Simulation summary

With WC, we obtain for ZrRuPdGa (#216) (same cell size and shape as ZrRuCoGa) a density of states within about 0.2 eV of the Fermi level of 0.640 states/eV per atom and a mean Fermi velocity of 3.956 10⁵ m/s. With DFT-LDA, we obtain for GaAlSSe$_{2}$ (#9) a hole mass (harmonic mean over directions) of 0.451 m_e. Calculations on CdHg$_{5}$Se$_{2}$Te$_{4}$ (#8) (under 2 GPa) with GGA-PBEsol yield a volume of 31 Å³ per atom. Calculations on CsCu$_{3}$O$_{2}$ (#164) with HSE yield a computed smallest direct gap of 2.972 eV. With HSE, we obtain for Sc$_{3}$Ir$_{2}$Zn (#123) an elastic constant C44 of 96.63 GPa, a Poisson's ratio (Hill average) of 0.235, a longitudinal speed of sound in a polycrystal of 5.077 km/s, a transverse speed of sound in a polycrystal of 2.986 km/s and an elastic Debye temperature of 381.6 K. Calculations on Sr$_{2}$AgGa$_{3}$ (#25) with PET-OMAD-S (machine-learned potential) yield a shear modulus (Hill average) of 22.02 GPa, a Young's modulus (Hill average) of 56.03 GPa, a Poisson's ratio (Hill average) of 0.273, a longitudinal speed of sound in a polycrystal of 3.623 km/s, a transverse speed of sound in a polycrystal of 2.026 km/s and an elastic Debye temperature of 228.4 K. Calculations on CuAg$_{2}$SnSe$_{4}$ (#82) with HSE yield a density of states within about 0.2 eV of the Fermi level of 0.476 states/eV per atom. With GGA-PBEsol, we obtain for RbVF$_{6}$ (#166) a density of 3.263 g/cm³, a mean distance to the nearest neighbour of 1.932 Å, a lattice constant a of 7.650 Å, a lattice constant c of 7.544 Å and a mean distance from the F site to its first shell of neighbours of 1.783 Å. Calculations on Cd2Zn4SeS5 (P1) (+1% uniaxial strain along [001]) with r²SCAN yield a longest distance from S to its first shell of neighbours of 2.550 Å and a mean transverse strain of -0.321 %. Calculations on CaNi4AsP2 (P4/mmm) with PET-OMat-S (machine-learned potential) (remark: without LO-TO splitting) yield a highest zone-center phonon frequency of 342 cm⁻¹. With OFR2, we obtain for Sr2Ir (Fm-3m) a computed band gap of 0.0 eV. Calculations on SrLaGe$_{4}$ (#119) with GGA-PBEsol yield a density of states within about 0.2 eV of the Fermi level of 0.416 states/eV per atom, a Drude plasma energy (mean over directions) of 3.627 eV, a Drude plasma energy (in the basal plane) of 3.533 eV, a Drude plasma energy (along c) of 3.807 eV, a resistivity times mean free path, ρλ (mean over directions) of 21.59 10⁻¹⁶ Ω m² and a resistivity times mean free path, ρλ (in the basal plane) of 22.31 10⁻¹⁶ Ω m². With GGA-PBEsol, we obtain for In$_{4}$SiGeS$_{2}$Te$_{4}$ (#38) a density of states within about 0.4 eV of the Fermi level of 0.397 states/eV per atom. With PET-OMAD-S (machine-learned potential), we obtain for Ag2ZnSiSTe3 (Cm) a formation energy of -0.2 eV per atom. Calculations on HfZrSe$_{3}$Te (#156) with DFT-LDA yield a density of states within about 0.2 eV of the Fermi level of 0.199 states/eV per atom. With optB88-vdW, we obtain for BiInSb$_{2}$S$_{6}$ (#160) (remark: doubtful: it includes the strain energy of another functional's geometry) a formation energy of -0.5 eV per atom. Calculations on Mg2CdZn2O5 (R-3m) (+1.5% uniaxial strain along [1-100], other dimensions held) with PET-MAD-S 1.6 (machine-learned potential) yield an energy relative to the unstrained cell of 1.958 meV/atom and a uniaxial stress, positive in tension of 4.029 GPa. With GW (G0W0 from HSE06), we obtain for GaPbIO6 (P312) (-0.5% biaxial strain in the (0001) plane) a computed band gap of 4.5 eV. With r²SCAN, we obtain for MoAu (#11) a volume of 17 Å³ per atom. With r²SCAN, we obtain for KBaTi$_{2}$O$_{6}$ (#225) a volume of 12 Å³ per atom. With GGA-PBEsol, we obtain for CsRbBi$_{2}$F$_{8}$ (#5) a volume of 19 Å³ per atom. With GLLB-SC, we obtain for Y$_{2}$CN$_{2}$O$_{2}$ (#164) ((0001) in-plane biaxial strain of +3%) a computed smallest direct gap of 6.998 eV. With vdW-DF-C09, we obtain for TiVMo$_{2}$O$_{6}$ (#146) ((0001) in-plane biaxial strain of +3.6%) (remark: doubtful: the cells may be in different spin or electronic states, so their differences needn't come from the stated change) a net magnetic moment of 0.4 μB per atom. Calculations on Ta2W3Ti4 (P-3m1) with r²SCAN yield a density of 12.32 g/cm³, a mean distance to the nearest neighbour of 2.665 Å, a lattice constant a of 4.598 Å, a lattice constant c of 8.134 Å and a mean distance from the Ti site to its 8 nearest neighbours of 2.792 Å.